tetragonal As2 Ba1 Li2 (space group No. 139) by PET-MAD-S 1.6 (machine-learned potential) -> average volume per atom 21.9 Å³ per atom
CaB2SiO6 (space group R-3), Ga substituting for B, 25% Ga by hybrid DFT (HSE06) -> calculated widest band gap in the vicinity of the Fermi level 6.085 eV, calculated highest occupied to lowest unoccupied eigenvalue gap 6.085 eV
rhombohedral Ge1 Sb2 Te4 (space group No. 160), palladium atom occupying a germanium lattice site, substitution level 1/7 by hybrid DFT (HSE06) (remark: doubtful: it includes the strain energy of another functional's geometry) -> substitution energy E_sub 0.12 eV
monoclinic S4 Sn2 Te2 Ti1 (space group No. 8) by PBEsol+DMFT -> largest long-lived d-shell local moment in the paramagnetic state 0.052 Bohr magnetons, highest instantaneous on-site magnetic moment of the d electrons 1.445 Bohr magnetons, quasiparticle mass enhancement 1.025
rhombohedral C7 Ge1 Si7 Sn1 (space group No. 160), arsenic atom occupying a carbon lattice site (site 4 of 7), 14.3% As-doped by rMS-RPBEl -> electronic DOS in a window of about ±0.4 eV centered on the Fermi energy 0.163 states/eV per atom
triclinic C3 Cu2 S3 (space group No. 2), aluminum atom occupying a carbon lattice site (site 1 of 3), substitution level 1/12 by DFT (r2SCAN) -> substitution energy E_sub 0.37 eV
tetragonal Ca1 Ge2 Pt1 Si1 (space group No. 107), (100) surface, t_film = 13.1 Å by DFT-LDA -> electronic DOS in a window of about ±0.2 eV centered on the Fermi energy 0.352 states/eV per atom
tetragonal C2 La3 Si2 (space group No. 139), (100) surface, t_film = 7.6 Å by DFT (r2SCAN) -> surface formation energy 1.19 J/m²
hexagonal Co (space group No. 191), (0001) surface, t_film = 8.8 Å by hybrid DFT (HSE06) -> calculated band-gap energy 0.00 eV; vs measured: bulk Co (phase not stated): band gap 0 eV (a metal, no gap)
orthorhombic Fe1 Ga1 Ge1 (space group No. 70), (010) surface, t_film = 8.5 Å by HSE12s -> electronic DOS in a window of about ±0.2 eV centered on the Fermi energy 0.298 states/eV per atom, spin polarization near the Fermi level -7.66 %, highest spin moment of any atom 3.067 Bohr magnetons
tetragonal Al1 In5 Sb6 (space group No. 115), arsenic atom occupying an antimony lattice site (site 2 of 3), substitution level 1/24 by B3PW91 -> calculated widest band gap in the vicinity of the Fermi level 0.639 eV, calculated highest occupied to lowest unoccupied eigenvalue gap 0.639 eV
KHSe3 (space group P-1), (001) surface, 6.3 Å film by DFT (PBEsol) -> film thickness (nucleus to nucleus) 5.344 angstrom, minimum distance between any two atoms 1.488 angstrom
In5Al (space group Cmmm) by BEEF-vdW (remark: doubtful: it includes the strain energy of another functional's geometry) -> heat of formation 0.11 eV/atom
Ag2HgSnS3Te (space group Cm), (010) surface, 12.3 Å film by DFT (PBEsol) -> calculated minimum vertical band gap 0.737 eV
orthorhombic Al1 Cu1 S4 Ti1 (space group No. 74), neutral titanium self-interstitial, 28-atom simulation cell by DFT-LDA -> electronic DOS in a window of about ±0.4 eV centered on the Fermi energy 0.459 states/eV per atom
tetragonal CePdAl3, (100) surface, t_film = 6.4 Å by MS-PBEl -> electronic DOS in a window of about ±0.2 eV centered on the Fermi energy 1.739 states/eV per atom